- cubic MnIrBa2O6 (No. 225), neutral Ir vacancy, supercell size: 40 atoms, reference: pure elements: HSE06 (remark: doubtful: it includes the strain energy of another functional's geometry) energy of formation 3.79 eV
- V2O5 (Cc), neutral O vacancy (site 5 of 5), 28-atom cell, V-rich: SCAN+rVV10 (remark: doubtful: it includes the strain energy of another functional's geometry) energy of formation -1.73 eV